Task: estimate the HISS result for V_As near the HfO$_{2}$/GaAs(001) interface (Ga-terminated GaAs) (interface 1 (HfO$_{2}$ on the upper cation-terminated (001) face of GaAs), 1.8 Å into GaAs, bonded to 4 Ga) (remark: one site in one model; a metastable level in HSE06; the same calculation in HSE06 missed its lab check).
Answer: ε(+3/+2) − E$_{VBM}$, GaAs 0.54 eV and ε(+2/+1) − E$_{VBM}$, GaAs 0.05 eV